Simulation summary

formula & symmetry & case & functional & remark & result \\
\hline
As1 Pd14 Zn1 & Amm2, no. 38 & - & optB88-vdW & - & density of states within about 0.4 eV of the Fermi energy 1.105 states/eV per atom \\
KAg3ZrSe2S2 & Cmm2 & - & HSE06 & - & V/N 28.9 Å³ per atom \\
(101) Fe1 Pt5 surface & P4/mmm, no. 123 & t_film = 8.0 Å & MEAM (force field) & - & surface energy σ 2.30 J m⁻² \\
Co1 In1 Ir1 Sc1 & F-43m, no. 216 & neutral Sc_In defect, periodic cell with 32 atoms & r²SCAN+SOC & doubtful & density of states within about 0.4 eV of the Fermi energy 0.379 states/eV per atom \\
Be1 Hg4 S2 Se3 & Imm2, no. 44 & - & PET-OMAD-S (machine-learned potential) & - & V/N 24.6 Å³ per atom \\
UAl3 & Pm-3m & - & PBEsol & - & density of states within about 0.4 eV of the Fermi energy 1.421 states/eV per atom; largest on-site spin moment 1.879 Bohr magnetons \\
Ca2 Ir1 Zn6 & P-3m1, no. 164 & - & PET-OMat-S (machine-learned potential) & - & V/N 18.5 Å³ per atom \\
PtCu4Ag & C2/m & - & PET-OMAD-S (machine-learned potential) & - & polycrystalline shear wave velocity 1.971 km s⁻¹; θD^el 282.1 K \\